| Compound | Theory | Remark | Surface migration energy by the hopping mechanism, second easiest direction [eV] |
|---|---|---|---|
| a single Ag adatom on bare Si(100), with buckled dimers (p(2×2)) | r2SCAN+rVV10 | this method missed its lab check on barriers; a lower route may have been missed | 0.707 |
| lone Co ad-atom on Ru(10-10) | r2SCAN+rVV10 | this method missed its lab check on barriers; the slab's magnetism may be an artefact | 1.056 |
| Sn adatom on bare GaN(10-10) | r2SCAN+rVV10 | this method missed its lab check on barriers; the program warned about an electronic state | 1.400 |
| Pt adatom on bare InAs(110) | HSE06//r2SCAN+rVV10 | the same calculation in r2SCAN+rVV10 missed its lab check on barriers; the adatom is metastable, as it's lower once it enters or rearranges the surface; it may sink or react before it hops | 1.047 |